First-principles data

We ran r2SCAN-D4//ωB97X-D3(BJ) on dissociative electron ionisation of an isolated BF$_2$(OH$_2$) molecule giving neutral BF(OH$_2$), F⁺ and 2 outgoing electrons (remark: not checked against measurements; a ligand is only loosely held, with no true bond) and found that its thermodynamic threshold energy at 0 K is 22.98 eV. When Ta on Al's site in alpha-Al2O3 (space group R-3c) (charge +2) is calculated with DFT-PBEsol, the smallest eigenvalue of the on-site force-constant matrix of Ta is 33.4 eV/Å², the intermediate principal on-site spring constant k$_{mid}$ of tantalum is 40.1 eV/Å² and the maximum principal value of the onsite force-constant tensor Φ$_{ii}$ of the tantalum atom is 40.1 eV/Å². We ran DFT (r2SCAN) on interstitial F at the tetragonal MoSi$_2$(110)/Ti-terminated TiN(111) interface (one solute per 0.71 nm² of interface, lattice-matched at 4:9 surface cells with a 0.1° twist, mismatch strain of 0.9% and 0.6% taken up by TiN) (remark: not checked against measurements; an idealized interface, with no sites tried inside the TiN; the conductor would break within itself first) and found that its energy to move a solute from an interstitial site in bulk MoSi$_2$ to the TiN fracture surface (negative if bound) is -8.02 eV. We ran DFT (r2SCAN) on Al_Sc-V_Sc pair in Al$_3$Sc (scandium trialuminide) (space group Pm-3m, No. 221) (remark: this method missed its lab check on diffusion in compounds) and found that its migration energy barrier is 3.61 eV, its Q (formation plus migration), stoichiometric crystal at 300 °C is 6.69 eV and its migration barrier relative to the lowest metastable state along the path is 2.22 eV. We ran PBEsol (partly with r2SCAN force constants) + T-matrix and Boltzmann transport on a H atom occupying an O lattice site in ZnInGaO$_4$ (indium gallium zinc oxide) (space group R3m, No. 160) (direction-averaged, ordered crystal model, O site in a 1 Ga/3 Zn coordination shell, defect charge q = +1, phonon-electron scattering omitted) (remark: the same calculation in r2SCAN missed its lab check on dopants that give free carriers; the defect's scattering is probably a little low; the real, disordered material conducts heat much less well) and found that its lattice thermal conductivity at 300 K for a defect concentration of 1 × 10¹⁷ cm⁻³ is 23.2 W/m-K, its lattice thermal conductivity (LTC) with 1 × 10^18 defects/cm^3 at T = 300 K is 23.2 W/m-K, its lattice thermal conductivity at 300 K for a defect concentration of 1 × 10¹⁹ cm⁻³ is 22.6 W/m-K, its phonon thermal conductivity at 300 K and a defect density of 1 × 10²⁰ cm⁻³ is 19.4 W/m-K and its phononic thermal conductivity at 300 K with 1 × 10²¹ defects per cubic centimetre is 12.9 W/m-K. When (tert-butylimido)tris(dimethylamido)tantalum adsorbed on amorphous Si$_3$N$_4$, surface groups: 4.3 NH$_2$/nm² + 4.3 NH/nm² (1.16 nm² supercell) is calculated with transition-state theory on ωB97M-V//r2SCAN+rVV10 (remark: not checked against measurements; crowded by its periodic images; one patch of a glass that a learned potential made; the slab has a lower form), the Arrhenius activation energy E$_a$,des for desorption of the intact molecule, T = 250 °C is 1.17 eV, the base-10 logarithm of the rate constant for desorption of the intact molecule in s⁻¹ at 150 °C is 5.3, the base-10 logarithm of the rate constant for desorption of the intact molecule in s⁻¹ at 250 °C is 8.0, the base-10 logarithm of the rate constant for desorption of the intact molecule in s⁻¹ at 350 °C is 9.8 and the base-10 logarithm of the rate constant for desorption of the intact molecule in s⁻¹ at 450 °C is 11.1. We ran RPBE on rescaled r2SCAN geometries on a freestanding 2.92-nm-thick (110)-oriented thin film of W (tungsten) (space group Im-3m, No. 229) (13-layer slab) (remark: not checked against measurements) and found that its excess energy with respect to bulk at 0 K is 0.216 eV per atom and its (E − E$_{bulk}$)/A at 0 K (A the nominal surface area) is 3.10 J m-2. We ran transition-state theory on rev-vdW-DF2//r2SCAN+rVV10 on H2 adsorbed on Cu2O(100) with 5.6 bridging OH per nm² (a model of copper's native oxide), carrying the product of O-H* + MoCl5 → O-MoCl4* + HCl (lateral cell area 1.43 nm², under 10 Pa of gas) (remark: not checked against measurements) and found that its log10(equilibrium coverage) of the molecularly adsorbed species at 250 °C, as a fraction of sites and with reactions neglected is -9.6. We ran PBEsol on r2SCAN+rVV10 geometries on the perovskite modification of GdScO$_3$ (pseudomorphic (001) layer, equibiaxial strain -3%, crystal symmetry P21/m, pseudocubic axis convention a ≤ b) (remark: this method missed its lab check) and found that its clamped-ion permittivity ε$_∞$,a is 4.96, its high-frequency relative permittivity ε$_∞$ in the b direction is 4.69 and its c-axis electronic dielectric constant is 4.96. When the etch step *OH + *OH → *O + H2O(g) (H2O forming from OH and a neighbouring OH; once the site has reacted with 2 HCl) on bare MgO(100) slab (1.41 nm² surface cell) is calculated with r2SCAN+rVV10 (remark: the saddle covers only a later part of the step), the change in surface-normal dipole per cell at the TS vs. the pre-reaction surface (outward positive) is 0.01 e Å. We ran DFT-PBEsol on polar orthorhombic (Pca21) Hf0.5Zr0.5O2 with Sc on 6.25% of the cation sites and compensating vacancies on 1.56% of the O sites ((111) film at -3% biaxial strain, one quasi-random Hf15Zr15Sc2O63 cell, single domain, axis 1 the long one and 3 along the polarization as counted from fluorite) (remark: not checked against measurements) and found that its elastic modulus C11 is 416 GPa, its elastic modulus C22 is 398 GPa, its elastic modulus C33 is 385 GPa, its elastic modulus C23 is 142 GPa, its elastic modulus C13 is 150 GPa and its elastic modulus C12 is 189 GPa. We ran rev-vdW-DF2 on NH$_2$-covered Rh(211) (surface cell area 1.07 nm²) (remark: the surface itself rearranges; lies above a mixture of thinner and denser layers in rev-vdW-DF2) and found that its work function at a coverage of 13.1 per nm² is 2.42 eV and its Δq$_{Bader}$ per adsorbate (mean, negative for electron gain) at 13.1 nm⁻² is -0.32 e. We ran B2GP-PLYP-D3(BJ)//ωB97X-D3(BJ) on the gas-phase dissociative ionization e⁻ + GeH3Ph → GeH2Ph + H⁺ + 2 e⁻ (remark: not checked against measurements) and found that its thermodynamic threshold energy at 0 K is 17.05 eV. When the etch step (*Ge)2GeH2 + H(g) → (*Ge)GeH3 + *Ge• (H• breaking the Ge-Ge back bond; once the site has reacted with 1 H2) on Si$_{0.5}$Ge$_{0.5}$(100)-2×1 capped with one H per dimer atom (1.22 nm² surface cell) is calculated with HSE06-D3(BJ)//r2SCAN+rVV10 with a CCSD(T) cluster correction (remark: not checked against measurements; one random arrangement of the alloy), the product energy with respect to the separated reactants is -1.02 eV. We ran r2SCAN with HSE06 band edges + a polaron self-interaction correction on Na on Zr's site in HfZrO4 (space group P-1) (an ordered alloy) (remark: a charge may not be stable; the host's gap may be too narrow; the carriers probably lie mostly on the host's atoms) and found that its (-2/-1) double acceptor level above the valence band is 1.42 eV and its (-2/-1) double acceptor level below the conduction band is 3.96 eV. We ran r2SCAN+rVV10 on rescaled rev-vdW-DF2 geometries on P in place of one Ta atom 3.3 Å below the Si-terminated TaSi2(10-12) surface (P relaxes off the site) (remark: the same calculation in rev-vdW-DF2 missed its lab check on pure metals; metastable, as a structure with a displaced host atom lies lower; reference state: metastable, as a structure with a displaced host atom lies lower) and found that its energy change on moving the impurity to this site from an equivalent site 4.2 Å below the surface is -0.58 eV.